{"formula": "wurtzite CdSe", "sg": "P63mc", "case": "(10-10) surface, 14.9 Å film", "measured": "CdSe (wurtzite, P63mc): ionisation energy = 6.62 eV (photothreshold)", "xc": "HSE06@PBE", "ionization energy [eV]": 6.20}
{"formula": "rubidium hexafluoroarsenate", "sg": "R-3", "case": "(11-20) surface, 3.9 Å thin film", "xc": "RPBE", "ionization energy [eV]": 9.03}
{"formula": "Te₈S", "sg": "C2", "case": "(100) surface, 7.4 Å thin film", "xc": "HSE06@PBE", "ionization energy [eV]": 5.07}
{"formula": "zinc-blende aluminum arsenide", "case": "(110) surface, 8.1 Å thin film", "measured": "AlAs (F-43m): ionisation energy = 6 eV", "xc": "r²SCAN", "ionization energy [eV]": 5.66}
{"formula": "Mo₃S₄Se₂", "sg": "Cm", "case": "2D form, N = 2 layers", "xc": "HSE06@PBE", "remark": "doubtful", "ionization energy [eV]": 4.92}
{"formula": "ordered SnS₁.₂₅Se₀.₇₅", "sg": "Pm", "case": "2D form, N = 2 layers", "xc": "HSE", "remark": "doubtful", "ionization energy [eV]": 6.59}
{"formula": "SiC₃", "sg": "R3m", "case": "(11-20) surface, 5.6 Å thin film", "xc": "GGA-PBEsol", "ionization energy [eV]": 5.11}
{"formula": "Sb4AsTe4Br", "case": "sheet", "xc": "r²SCAN", "remark": "doubtful", "ionization energy [eV]": 5.40}